DFT results

Task: estimate the SevenNet-0 (machine-learned potential) result for Hf₆CN₂ (space group P-31m, #162) (-1.5% (10-10) biaxial strain, out-of-plane dimension fixed).
Answer: ΔE vs. the undeformed cell 9.193 meV per atom and average in-plane stress (tensile positive) -6.463 GPa

Task: estimate the Stillinger-Weber (force field) result for CdHg₃STe₃ (space group Amm2, #38) ((001) plane strained biaxially by -1%).
Answer: ΔE vs. the undeformed cell 1.099 meV per atom and average in-plane stress (tensile positive) -0.567 GPa